First-principles data

When the neutral V(Se) defect (next to 4 Mo) in Mo6AgSe8 Chevrel phase (30-atom cell, from the pure elements) is calculated with vdW-DF (remark: doubtful: it includes the strain energy of another functional's geometry), the formation energy is 1.49 eV.
We ran r²SCAN+D3(BJ) on the neutral V(S) defect (site 2 of 3) in In2Ga2S3Se [#160] (32-atom cell, from the pure elements) and found that its formation energy is 2.59 eV.
We ran PBEsol on a neutral Sn vacancy (site 2 of 4) in Sn4Ge2STe5 [P3m1] (36-atom cell, from the pure elements) and found that its formation energy is 0.77 eV.
When the neutral S(i) defect in BiSF [#186] (24-atom cell, from the pure elements) is calculated with LDA (remark: doubtful: it includes the strain energy of another functional's geometry), the formation energy is 0.51 eV.
When a neutral Mn vacancy in Hf2CrMn3 [R-3m] (24-atom cell, from the pure elements) is calculated with MS-PBEl (remark: doubtful: it includes the strain energy of another functional's geometry), the formation energy is 2.99 eV.
When the neutral V(N) defect (site 3 of 3) in Zr4NbN5 [#166] (30-atom cell, from the pure elements) is calculated with HSE06 (remark: doubtful: it includes the strain energy of another functional's geometry), the formation energy is 3.25 eV.
We ran PBEsol on the neutral H(i) defect in MnRu2As [#225] (32-atom cell, from the pure elements) and found that its formation energy is 1.13 eV.
When the neutral N(i) defect in YIrAsO [#129] (32-atom cell, from the pure elements) is calculated with LDA (remark: doubtful: it includes the strain energy of another functional's geometry), the formation energy is 0.27 eV.
When the neutral V(Nb) defect (site 1 of 2) in ZrNb3N4 [#187] (32-atom cell, from the pure elements) is calculated with PBEsol, the formation energy is 3.29 eV.
We ran PBEsol on the neutral V(O) defect (site 3 of 3) in GeAl2O4 [#40] (42-atom cell, from the pure elements) and found that its formation energy is 5.89 eV.
When the neutral V(Br) defect (site 3 of 4) in TcBr3 [#59] (32-atom cell, Br-rich) is calculated with rVV10, the formation energy is 2.53 eV.
When the neutral V(Ca) defect in Ca2MgZn3 [#194] (36-atom cell, from the pure elements) is calculated with r2SCAN, the formation energy is 1.38 eV.
We ran r²SCAN+SOC on the neutral Ir(i) defect in Ti6Ir5 [#65] (33-atom cell, Ir-rich) (remark: doubtful: it includes the strain energy of another functional's geometry) and found that its formation energy is -1.63 eV.
We ran rVV10 on a neutral Se vacancy (site 2 of 3) in WMo3Se6Te2 [Imm2] (24-atom cell, from the pure elements) and found that its formation energy is 3.06 eV.
We ran SCAN+rVV10 on the neutral V(Br) defect in Rb2MgCl2Br2 [#139] (35-atom cell, from the pure elements) (remark: doubtful: it includes the strain energy of another functional's geometry) and found that its formation energy is 4.57 eV.
We ran HSE06 on the neutral V(Sb) defect (site 2 of 3) in GaBPSb [#8] (24-atom cell, from the pure elements) (remark: doubtful: it includes the strain energy of another functional's geometry) and found that its formation energy is 2.01 eV.